tetragonal Ca2SrBaSb2O [I4mm], -3.6% biaxial strain in the (001) plane, other dimensions held
functional: WC
theoretical smallest valence-to-conduction band gap at the same k-point: 0.390 eV

orthorhombic PtSrO3 [Imma], -1% biaxial strain in the (100) plane
functional: HISS
theoretical smallest valence-to-conduction band gap at the same k-point: 2.143 eV
E(ε) − E(0): 3.042 meV per atom
avg. in-plane stress (+ = tension): -4.100 GPa

rhombohedral YCsS2 [R-3m]
functional: r²SCAN
theoretical smallest valence-to-conduction band gap at the same k-point: 3.099 eV

rhombohedral Al3In2P3Sb2 [R3m]
functional: B3LYP
theoretical smallest valence-to-conduction band gap at the same k-point: 0.833 eV

33R-SiC, -1.5% biaxial strain in the (0001) plane
functional: GGA-PBEsol
theoretical smallest valence-to-conduction band gap at the same k-point: 2.989 eV
experimental value: unstrained SiC (cubic, F-43m): smallest direct gap = 6.0 eV (300 K)

trigonal MoW3S3Se5 [P3m1]
functional: HISS
theoretical smallest valence-to-conduction band gap at the same k-point: 1.286 eV

double perovskite TaAlSr2O6
functional: HSE
theoretical smallest valence-to-conduction band gap at the same k-point: 5.230 eV

trigonal TlSbTeO6 [P312], +2% biaxial strain in the (0001) plane
functional: HSEsol
theoretical smallest valence-to-conduction band gap at the same k-point: 2.693 eV

NaSr2LaTe4 [P2/m]
functional: AM05
theoretical smallest valence-to-conduction band gap at the same k-point: 1.089 eV

Cd4SSe2Te [R3m]
functional: HSE
theoretical smallest valence-to-conduction band gap at the same k-point: 0.836 eV

cubic NbGaO4 [F-43m], +1.5% uniaxial strain along [110], other dimensions held
functional: GGA-PBEsol
theoretical smallest valence-to-conduction band gap at the same k-point: 5.071 eV

tetragonal Al2BaS4 [I422]
functional: HISS
theoretical smallest valence-to-conduction band gap at the same k-point: 5.364 eV
G_VRH: 21.54 GPa
VRH-averaged elastic modulus E: 53.98 GPa
C11: 58.57 GPa
C12: 18.83 GPa
C13: 18.01 GPa
experimental value: Al2BaS4 (cubic, Pa-3): band gap = 4.1 eV

Pb3ZnSTe3 [R3m], on the lattice of Pb3CdSTe3
functional: HSE
remark: doubtful: a control may not isolate what it is meant to, or may not be quite as described
theoretical smallest valence-to-conduction band gap at the same k-point: 1.055 eV

tetragonal K2O [P4_2/mnm]
functional: ωB97X
theoretical smallest valence-to-conduction band gap at the same k-point: 6.237 eV

AlBN2 [R3m], +1.5% shear strain between [1-100] and [0001]
functional: evGW0@r²SCAN
theoretical smallest valence-to-conduction band gap at the same k-point: 5.478 eV

orthorhombic ordered GaAs0.5Sb0.5 [Pmm2], on the lattice of Al2AsSb
functional: HSE
theoretical smallest valence-to-conduction band gap at the same k-point: 0.439 eV
experimental value: unstrained GaAs0.5Sb0.5 (alloy, F-43m): band gap = 0.81 eV

hexagonal MoSnS2Se2 [P-6m2]
functional: HISS
theoretical smallest valence-to-conduction band gap at the same k-point: 1.379 eV

trigonal Ag2NaRbSe2 [P-3m1], on the lattice of KNaAg2Se2
functional: LDA
remark: doubtful: the gap is so narrow that the bands may be crossed or inverted
theoretical smallest valence-to-conduction band gap at the same k-point: 0.027 eV

Mg6ZrTe8 [Fm-3m]
functional: PBE0
theoretical smallest valence-to-conduction band gap at the same k-point: 1.476 eV

trigonal Mg2SrF6 [P-31m]
functional: evGW0@r²SCAN
theoretical smallest valence-to-conduction band gap at the same k-point: 12.05 eV

rhombohedral HfBi2SrO6 [R3], at 9 GPa
functional: HSE12
theoretical smallest valence-to-conduction band gap at the same k-point: 4.569 eV

BeSe [P-3m1], on the lattice of BeS
functional: HSE06+D3(BJ)
theoretical smallest valence-to-conduction band gap at the same k-point: 5.131 eV
experimental value: unstrained BeSe (zincblende, F-43m): smallest direct gap = 5.5 eV (direct gap at zone centre)

orthorhombic In4AlP4Bi [Imm2]
functional: HSE12s
remark: doubtful
theoretical smallest valence-to-conduction band gap at the same k-point: 0.375 eV

rhombohedral Sn2Ge3SiN8 [R3m], +1.5% uniaxial strain along [0001]
functional: r²SCANh
theoretical smallest valence-to-conduction band gap at the same k-point: 2.529 eV

rhombohedral Ca2NBr [R-3m]
functional: HSE
theoretical smallest valence-to-conduction band gap at the same k-point: 3.558 eV

trigonal Al2Mg2Se5 [P-3m1]
functional: HSE06+D3(BJ)
theoretical smallest valence-to-conduction band gap at the same k-point: 2.228 eV

rhombohedral ScCsS2 [R-3m]
functional: DD-PBE0
theoretical smallest valence-to-conduction band gap at the same k-point: 3.715 eV

InGaSSe2 [R3m]
functional: rVV10
theoretical smallest valence-to-conduction band gap at the same k-point: 0.275 eV

InAl2N3 [P3m1], +2.25% biaxial strain in the (10-10) plane
functional: HISS
theoretical smallest valence-to-conduction band gap at the same k-point: 2.584 eV

rhombohedral CuAuF6 [R-3]
functional: HSE
remark: doubtful
theoretical smallest valence-to-conduction band gap at the same k-point: 0.791 eV

Al2S3 [Imm2]
functional: HSE
theoretical smallest valence-to-conduction band gap at the same k-point: 3.054 eV
experimental value: Al2S3 (α, P61): band gap = 4.1 eV (300 K)

trigonal K2FrF3 [P-3m1], +2.4% uniaxial strain along [0001], other dimensions held
functional: SG4
theoretical smallest valence-to-conduction band gap at the same k-point: 5.263 eV